hybrid DFT (HSE06) run on rock-salt barium sulfide finished: theoretical band-gap energy = 3.08 eV; vs experimental value: band gap = 3.78 eV
r2SCAN+rVV10 run on TaOF₃ (tantalum oxytrifluoride) [Cmcm, no. 63] finished: ε_s = 21.0
Boltzmann equation in r2SCAN run on Er3GaS6 [Cmc21], temperature: 300 finished: orientation-averaged phonon thermal conductivity at 300 K from r²SCAN Boltzmann transport calculations = 3.18 W/m·K, lattice thermal conductivity along the least conductive direction at 300 K (BTE, r2SCAN) = 2.57 W/m·K, max-to-min anisotropy ratio of the phonon thermal conductivity at 300 K from r²SCAN BTE calculations = 1.38, mean relative phonon linewidth at 300 K (r2SCAN) = 1.6 %, off-diagonal share of κ_lat at 300 K with the r2SCAN meta-GGA = 7 %
DFT (r2SCAN) run on CsBr3F [P4/mmm] finished: minimum plasma frequency over polarization directions = 1.18 eV, total solar absorptance of a smooth, flat surface = 71 %, plasmonic quality factor −ε_1/ε_2 at 1550 nm = 2.37, R(1550 nm) = 37 %, polarization-dependent reflectance difference (1550 nm) = 79 points
DFT (r2SCAN) run on AcOI (actinium oxyiodide) [P4/nmm, no. 129] finished: high-frequency dielectric constant = 4.32
DFT (r2SCAN) run on Fe₂CoCu₂Al₄ intermetallic [I4/mmm, no. 139] finished: volume per atom = 11.8 Å^3/atom
DFT (r2SCAN) run on LaCuSn₂ intermetallic [Cmcm, no. 63] finished: ΔH_f = -0.60 eV/atom
DFT (r2SCAN) run on Na₃Al₃(BO₃)₄ [I4̄3d, no. 220] finished: ΔH_f = -2.75 eV/atom
DFT (r2SCAN) run on langbeinite-type Rb₂Mg₂W₃O₁₂ finished: total magnetic moment per atom = 0.00 μ_B/atom
DFT (r2SCAN) run on CaEr₂Hg₆ intermetallic [R3̄m, no. 166] finished: mass density = 12.29 g/cc, E_hull (compound itself excluded from the hull) = 19 meV atom⁻¹, density of states at the Fermi level = 0.44 per eV per atom
DFT (r2SCAN) run on LiAlO₂ (lithium aluminum oxide) [P6₃mc, no. 186] finished: theoretical band-gap energy = 7.42 eV
PBEsol with the coupling to phonons run on TiAs (titanium arsenide) [Fm3̄m, no. 225] finished: linear specific heat coefficient = 6.18 mJ/(mol K²)